Crystal	Space group	Method	Resistivity times mean free path along worst axis [×10⁻¹⁶ Ω m²]
Ba2AlGe3	Fmmm	r²SCAN	61.8